Computed values

Within VASP (PBE), Ag on Pd(100) at +2% strain, at 405 K and 100 ML/s is found to have a barrier for diffusion down a step of 0.491 eV, a base-10 logarithm of the areal density of islands in cm⁻² of 12.86, an uncovered fraction of the seed surface after depositing 1 ML of 15.3 % and an atoms entering the seed layer via the exchange mechanism of 0.0 %.